We ran HSE06 on a neutral Ge-on-P antisite in NaGeP (P3m1) (72-atom cell, from the pure elements) (remark: doubtful: it includes the strain energy of another functional's geometry) and found that its energy of formation is 1.31 eV.
We ran MACE-MPA-0 (machine-learned potential) on neutral Sb_As (site 2 of 3) in Al6As5Sb (R3, rhombohedral) (48-atom cell, from the pure elements) and found that its energy of formation is 0.78 eV.
When a neutral Ni-on-Au antisite in NiAu2Zn (P4/mmm) (32-atom cell, from the pure elements) is calculated with HSE06 (remark: doubtful: it includes the strain energy of another functional's geometry), the energy of formation is 0.36 eV.
When neutral H_i in body-centered cubic Sr (32-atom cell, from the pure elements) is calculated with MACE-MPA-0 (machine-learned potential), the energy of formation is -0.70 eV.
When neutral V_Ge (site 3 of 8) in SnSiGe2 (P1, triclinic) (32-atom cell, from the pure elements) is calculated with SCAN (remark: doubtful: it includes the strain energy of another functional's geometry), the energy of formation is 2.04 eV.
When neutral Ta_i in Hf2TaMoSi2 (Pmc2_1, orthorhombic) (24-atom cell, from the pure elements) is calculated with r²SCAN+SOC, the energy of formation is 7.06 eV.
When neutral Ni_Yb in C15 YbNi2 (24-atom cell, Yb-rich) is calculated with PBEsol (remark: doubtful), the energy of formation is 2.09 eV.
We ran r2SCAN on neutral Li_i in Ca4Bi6O13 (Amm2, orthorhombic) (46-atom cell, from the pure elements) (remark: doubtful) and found that its energy of formation is -0.34 eV.
We ran optB88-vdW on neutral V_Ru in LiSr2RuO6 (Fm-3m, cubic) (40-atom cell, from the pure elements) (remark: doubtful: it includes the strain energy of another functional's geometry) and found that its energy of formation is 12.09 eV.
We ran PBEsol on a neutral vanadium-on-niobium antisite defect in NbVGe2Sb2 (P4mm, tetragonal) (24-atom cell, from the pure elements) and found that its energy of formation is 0.63 eV.
When neutral V_Sn in Sr2Cu4SnGe3 (P-4m2, tetragonal) (40-atom cell, from the pure elements) is calculated with HSE06 (remark: doubtful: it includes the strain energy of another functional's geometry), the energy of formation is 1.11 eV.
When neutral V_Sc (site 2 of 3) in Sc5AlN6 (Cmmm, orthorhombic) (24-atom cell, from the pure elements) is calculated with PBEsol (remark: doubtful), the energy of formation is 9.49 eV.
We ran BEEF-vdW on neutral Li_i in Ba3ZrCr2O9 (P-3m1, trigonal) (30-atom cell, from the pure elements) (remark: doubtful: it includes the strain energy of another functional's geometry) and found that its energy of formation is -0.19 eV.
We ran HSE06+D3(BJ) on neutral S_Se in Ta2ReS5Se (Cm, monoclinic) (36-atom cell, from the pure elements) (remark: doubtful: it includes the strain energy of another functional's geometry) and found that its energy of formation is -0.44 eV.
When a neutral Ga interstitial in InGa2As3 (P1) (36-atom cell, from the pure elements) is calculated with r²SCAN+SOC (remark: doubtful: it includes the strain energy of another functional's geometry), the energy of formation is 2.87 eV.
We ran r²SCAN+SOC on a neutral C vacancy (site 1 of 4) in NbTi5C6 (P2/m) (24-atom cell, from the pure elements) and found that its energy of formation is 1.26 eV.
We ran r²SCAN+D3(BJ)-ATM on neutral V_W (site 3 of 3) in W3MoSe7Te (Pm, monoclinic) (24-atom cell, from the pure elements) and found that its energy of formation is 4.64 eV.
When neutral O_i in Au5Ag (Amm2, orthorhombic) (36-atom cell, Ag-rich) is calculated with r2SCAN, the energy of formation is 1.07 eV.
We ran PET-OMat-S (machine-learned potential) on neutral V_Mg (next to 10 Mg and 2 Zn) in Mg14ZnSi (P-6m2, hexagonal) (32-atom cell, from the pure elements) and found that its energy of formation is 0.76 eV.
When neutral Pd_Y (8-fold site) in Y3Ir2Pd (Cmmm, orthorhombic) (24-atom cell, from the pure elements) is calculated with optB88-vdW (remark: doubtful: it includes the strain energy of another functional's geometry), the energy of formation is 1.55 eV.
When neutral S_i in In3GaSe2S2 (Cm, monoclinic) (24-atom cell, from the pure elements) is calculated with LDA (remark: doubtful: it includes the strain energy of another functional's geometry), the energy of formation is 0.76 eV.
We ran r2SCAN on neutral V_Si in BaNi2Si (P6_3/mmc, hexagonal) (32-atom cell, from the pure elements) and found that its energy of formation is 3.60 eV.
When neutral Cu_i in Sr2MgS3 (P-3m1, trigonal) (24-atom cell, from the pure elements) is calculated with MACE-MPA-0 (machine-learned potential), the energy of formation is 2.18 eV.
We ran HSE06 on neutral V_Ga (site 1 of 2) in Ga2AlBP4 (P3m1, trigonal) (32-atom cell, from the pure elements) (remark: doubtful: it includes the strain energy of another functional's geometry) and found that its energy of formation is 4.48 eV.
When neutral V_In (site 3 of 7) in In7PAs4Sb2 (R3m, rhombohedral) (42-atom cell, from the pure elements) is calculated with PBEsol (remark: doubtful: it relaxed to a cell whose proportions differ from the given one's by over 8%), the energy of formation is 1.38 eV.
We ran MACE-MPA-0 (machine-learned potential) on a neutral Si-on-Co antisite in Hf3Co4Si4 (Immm) (33-atom cell, from the pure elements) and found that its energy of formation is 0.85 eV.
When neutral S_i in La2NiS (Cmcm, orthorhombic) (32-atom cell, from the pure elements) is calculated with r²SCAN+SOC, the energy of formation is -3.28 eV.
When neutral V_Al in Ag2AlTe3 (Cc, monoclinic) (36-atom cell, from the pure elements) is calculated with AM05 (remark: doubtful: it includes the strain energy of another functional's geometry), the energy of formation is 2.08 eV.
When a neutral Ge interstitial in SrCaCuGe2Si (Fmmm) (24-atom cell, from the pure elements) is calculated with AM05 (remark: doubtful: it includes the strain energy of another functional's geometry), the energy of formation is 1.37 eV.
We ran BEEF-vdW on neutral Cu_As (next to 3 Ni) in Sr2NiCuAs2 (P-6m2, hexagonal) (24-atom cell, from the pure elements) (remark: doubtful) and found that its energy of formation is 2.60 eV.
When a neutral F vacancy in RbNaPtF6 (P312) (27-atom cell, from the pure elements) is calculated with HSE06 (remark: doubtful: it includes the strain energy of another functional's geometry), the energy of formation is 3.33 eV.
We ran MS-PBEl on neutral C_i in Cr2Pd9Sb (P4/mmm, tetragonal) (24-atom cell, from the pure elements) (remark: doubtful: it includes the strain energy of another functional's geometry) and found that its energy of formation is 1.54 eV.